## orthorhombic ZrCuAl [Imma, orthorhombic], [010] axis strained uniaxially by +1.5%
PBEsol results
density of states within about 0.2 eV of the Fermi level: 1.144 states/eV per atom
energy relative to the unstrained cell: 2.299 meV/atom
uniaxial stress, positive in tension: 3.055 GPa

## hexagonal Ti5Pb3 [P63/mcm, hexagonal], +2.4% [0001] uniaxial strain, lateral dimensions fixed
vdW-DF results
density of states within about 0.4 eV of the Fermi level: 1.106 states/eV per atom

## ZrNi2Si2 [I4/mmm]
r²SCAN+SOC results
density of states within about 0.2 eV of the Fermi level: 0.549 states/eV per atom

## orthorhombic Cs4Ag2PAs [Amm2, orthorhombic], -1.6% biaxial strain parallel to (100)
PET-MAD-S 1.6 (machine-learned potential) results
energy relative to the unstrained cell: 1.892 meV/atom
mean in-plane stress, positive in tension: -0.544 GPa